Bi_Ta substitutional defect in amorphous Ta4N (averaged over sites) was studied in PBEsol on r²SCAN geometries (remark: not checked against measurements; a learned potential made the glass), where its substitution energy (against bulk Bi and bulk Ta) equals 2.01 eV.
Within DFT-r2SCAN, a Zn atom (bonded to 5 O; 2.64 Å from the defect) at interstitial H (charge +1; as a hydroxyl; nearest metals Ga at 2.3 Å, Ga at 2.4 Å, Zn at 2.5 Å, Zn at 2.6 Å and Ga at 3.1 Å) in amorphous mixed oxide of indium, gallium and zinc in the atomic proportions 1:4:1 (remark: not checked against measurements; a learned potential made the glass; without the cell's charged background, about 0.2 eV higher per unit of positive charge; with the core hole its sign may differ) is found to have an initial-state Zn 1s binding-energy shift (relative to its element's mean in the defect-free film) of 0.44 eV and an initial-state Zn 1s binding-energy shift (relative to the same atom without the defect) of 0.45 eV.
The B_Si–Cu_i center in low quartz (SiO2) (total magnetic moment 1 μB for q = -1 and 0 μB for q = -2, metastable configuration at q = -2) was studied in DFT-r2SCAN (remark: one charge is never the lowest (negative U); such barriers missed their lab check, and real ones can be far lower), where its classical capture barrier from the configuration-coordinate curves (electron capture at charge -1) equals 0.03 eV and its Marcus capture barrier (electron capture at charge -1) equals 0.03 eV.
Within DFT-r2SCAN, Ca on Ga's site next to Si on Ga's site in wurtzite GaN [P63mc] (charge 0, C1 symmetry, local vibrational mode: the 2nd highest of 9, mainly a stretch of N-Si) is found to have an isotope shift of the harmonic wavenumber (³⁰Si in place of ²⁸Si at the defect's Si) of -4.8 cm-1 and an isotope shift of the harmonic wavenumber (¹⁵N in place of ¹⁴N at an N 1.78 Å from the defect's Si) of -15.4 cm-1.
Within PBEsol on rescaled r²SCAN geometries, a freestanding 1.94-nm-thick (10-10)-oriented thin film of Al3Ir [P6_3/mmc, No. 194] (16 atomic layers thick, Al-terminated top and bottom, current in the [1-210] direction at 300 K) (remark: not checked against measurements; partly reconstructed from the ideal cut) is found to have a ballistic conductance per width (Fermi level shifted by -0.2 eV) of 11.5 G₀/nm, a ballistic conductance per width (Fermi level shifted by -0.1 eV) of 10.2 G₀/nm, a ballistic conductance per width (Fermi level shifted by +0.1 eV) of 8.97 G₀/nm and a ballistic conductance per width (Fermi level shifted by +0.2 eV) of 7.97 G₀/nm.
Within DFT-HSE06, interstitial H near the interface of Si3N4 on the polar faces of Al0.25Ga0.75N (a-Si3N4 on N-face Al0.25Ga0.75N(000-1), interface 2, 0.1 Å into the Si3N4, q = +1: bonded to 1 N, q = -1: bonded to 1 Si) (remark: one site in one model; a metastable level; the H stays a proton, with its electrons on the stack's own atoms; this method missed its lab check) is found to have a transition level above valence band of amorphous Si3N4 (0/-1) of 2.18 eV and a transition level below conduction band of amorphous Si3N4 (0/-1) of 2.27 eV.
The band of the bend of SiH bonded to three Si (6 modes per cell) at the reacting site after the step Si-H* + Hf(OMe)4 → Si-Hf(OMe)3* + MeOH on Si(100)-(2×1), with one H on each dimer atom (1.2 nm² cell) was studied in r²SCAN+rVV10 (remark: the product may have lower forms), where its harmonic wavenumber of the band's lowest mode equals 610 cm-1 and its harmonic wavenumber of the band's highest mode equals 637 cm-1.
Within LAK on r²SCAN geometries, a Ga atom (bonded to 4 O; 3.60 Å from the defect) at an O vacancy holding one H (charge +1; as H on metal; the missing O was bonded to 2 Ga and 1 Zn; nearest metals Ga at 1.7 Å, Zn at 2.0 Å, Ga at 2.9 Å, Zn at 3.1 Å and Ga at 3.4 Å) in non-crystalline Ga-Zn oxide of metal composition Ga:Zn = 1:5 (remark: such values missed their lab check; a learned potential made the glass) is found to have a quadrupole coupling C_Q of ⁷¹Ga of -10.5 MHz.
Within r²SCAN+rVV10, the band of the skeletal bend at W bonded to S and 10 W (mixed with the skeletal bend at S bonded to C and three W; W-S stretch of S bonded to C and three W; one mode per cell) at the reacting site after the step EtSH → SEt* + H* (EtSH dissociates at a bond to H) on bare W(110) (1.1 nm² cell) (remark: not checked against measurements; the product may have lower forms) is found to have an infrared intensity (per cell, field normal to the surface) of 0.0 km/mol.
Within DFT-r2SCAN, an O atom (bonded to 4 In; 3.57 Å from the defect) at interstitial H (charge -1; as a hydroxyl; nearest metals Zn at 2.4 Å, In at 2.6 Å, In at 2.9 Å, In at 3.0 Å and In at 3.0 Å) in amorphous In-Zn oxide (In:Zn = 5:1) (remark: such values missed their lab check; a learned potential made the glass; the structure isn't a minimum in HSE06; it may ionize in a larger cell; metals trap two of the electrons, and in HSE06 such forms are almost never as stable as charge +1; includes a lasting rearrangement of the glass) is found to have a quadrupole coupling C_Q of ¹⁷O of -1.91 MHz and a field-gradient asymmetry η of 0.69.
A Ga atom (bonded to 4 O; 2.65 Å from the defect) at interstitial H (charge +1; as a hydroxyl; nearest metals In at 2.6 Å, Ga at 2.7 Å, In at 2.7 Å, In at 2.9 Å and In at 3.0 Å) in amorphous mixed oxide of indium, gallium and zinc in the atomic proportions 3:1:1 was studied in LAK on r²SCAN geometries (remark: such values missed their lab check; a learned potential made the glass), where its quadrupole coupling C_Q of ⁷¹Ga equals -12.9 MHz.
Within rev-vdW-DF2, the transition state for P diffusion into Co/Si-terminated CoSi2(110) (P coverage 1.2 atoms/nm², between the most stable surface site and the most stable subsurface site up to 2.15 Å deep) (remark: the saddle leads to a state with a displaced host atom) is found to have a largest displacement of a host atom of 0.45 Å and a strain energy of the host lattice of 1.49 eV.
The reaction O-H* + SiMe3(NMe2) → O-SiMe3* + HNMe2 (first ligand exchange) on amorphous Al2O3 with 7.2 OH per nm² (1.11 nm² cell) was studied in rev-vdW-DF2//r²SCAN+rVV10 (remark: r2SCAN+rVV10 missed its lab check on barriers; one patch of a glass that a learned potential made; the barrier may be largely the molecule's release from another site; the saddle may be that of another motion), where its activation barrier (largest rise from a minimum to a saddle) equals 0.72 eV and its reverse barrier (largest rise from a minimum to a saddle) equals 1.29 eV.
Within DFT-r2SCAN, the O_S–Ta_Mo center in molybdenite (MoS2) [P6_3/mmc, No. 194] (2H polytype, at the measured lattice, charge -1, atom: Mo with 1 O at 2.08 Å and 5 S at 2.39 to 2.42 Å, 2.1 Å from the defect) is found to have a Bader charge of Mo (ground state) of 1.35 e and a change in the Bader charge of Mo (from the perfect crystal) of 0.09 e.
A Zn_Y center in cubic Y2O3 [Ia-3, No. 206] (charge -2, spin 1/2, on the Y site with 6 O at a mean 2.28 Å, about C1 symmetry, nucleus: Zn with 3 O at 2.00 to 2.07 Å, part of the defect and with the most spin) was studied in PBEsol on HSE06 geometries (remark: this charge is never the stable one; the isotropic part lacks core polarization), where its isotropic ⁶⁷Zn hyperfine coupling a equals 315 MHz and its axial ⁶⁷Zn hyperfine coupling b (A∥ = a + 2b) equals 10.4 MHz.
Within RPBE on rescaled r²SCAN geometries, a free-standing 0.23 nm thick (0001) film of Ti [P63/mmc] (1 atomic layer) is found to have a largest atomic magnetic moment of 1.45 μB and a net sum of the atomic magnetic moments (per 1-atom cell) of 1.45 μB.
wurtzite GaN with Gd on 33.3% of the cation sites ((0001) film at +3% biaxial strain, one quasi-random Ga32Gd16N48 cell, uniform polarization reversal through the layered hexagonal structure) was studied in DFT-r2SCAN (remark: the same calculation in r2SCAN+rVV10 missed its lab check; real films switch at far lower fields), where its intrinsic coercive field from the path's steepest slope (forward) equals 23.6 MV/cm and its intrinsic coercive field from the path's steepest slope (backward) equals 24.0 MV/cm.
the aqueous conversion of [Co(C2H7NO)2(H2O)2]³⁺ (octahedral, singlet, ligand bound by 2 alcohol OH and 2 amine N, protonated at coordinated alcohol O ×2) to [Co(C2H7NO)2(H2O)3]³⁺ (octahedral, quintet, ligand bound by 1 alcohol O, 1 alcohol OH and 1 amine N, protonated at amine N and coordinated alcohol O) (balanced by liquid water; ligand, in any protonation state: ethanolamine) was studied in LC-ωPBE-D3(BJ)/SMD//B3LYP-D4 with no outer waters (remark: not checked against measurements), where its standard Gibbs energy change at 25 °C equals 61.0 kJ/mol.
The V_Si–O complex in VSi2 [P6_222, No. 180] (O uptake from H2O with H2 evolution, at a site bordered by 1 Si and 2 V, counting the cost of creating the vacancy by moving one Si to its elemental phase) was studied in DFT-r2SCAN (remark: not checked against measurements), where its solution energy (without zero-point energy) equals 2.89 eV and its solution energy (with zero-point energy) equals 2.67 eV.
Within rev-vdW-DF2//r²SCAN+rVV10, the reaction NH2* → NH2(g) (desorption of a radical) at a surface C atom on otherwise H-terminated diamond (110) surface (H on an adjacent C, 1.07 nm² surface cell) (remark: not checked against measurements) is found to have a desorption energy of 3.26 eV.
The 30 In atoms in amorphous mixed oxide of indium, gallium and zinc in the atomic proportions 5:1:6 (defect-free, melt-quenched sample 6) was studied in DFT-r2SCAN (remark: not checked against measurements; a learned potential made the glass), where its standard deviation over atoms of the initial-state In 1s shift equals 0.29 eV, its lowest initial-state In 1s binding-energy shift (relative to their mean) equals -0.57 eV and its highest initial-state In 1s binding-energy shift (relative to their mean) equals 0.62 eV.
Within transition-state theory on RPBE with r²SCAN+rVV10's prefactor, a single Pd adatom at an A step (with a square microfacet) of Ag(111) (remark: the same calculation in r2SCAN+rVV10 missed its lab check on barriers) is found to have a rate per path of descending the step by a hop (25 °C) of 120 s⁻¹, a rate per path of descending the step by a hop (100 °C) of 13000 s⁻¹, a rate per path of descending the step by a hop (250 °C) of 2.7e+06 s⁻¹ and a rate per path of descending the step by a hop (400 °C) of 5.2e+07 s⁻¹.
Decohesion at a (001) layer of antimony atoms substituting for silicon in MoSi2 [I4/mmm, No. 139] (C11b structure, 2.44 Sb per nm² or 1 per 4 primitive cells of the plane, charge-neutral cell, cleaved between atomic planes 1.33 Å apart, Si-terminated on both sides) was studied in DFT-r2SCAN, where its traction (at a rigid opening of 2.2 Å) equals 3.99 GPa.
Within r²SCAN+rVV10 on rescaled rev-vdW-DF2 geometries, N out-diffusion at the Nb(110) surface (1.6 N nm⁻², initial state: lowest-energy site 2.15–4.3 Å deep, final state: lowest-energy site ≤ 2.15 Å deep) (remark: the same calculation in rev-vdW-DF2 missed its lab check) is found to have an overall barrier (without zero-point energy) of 1.98 eV.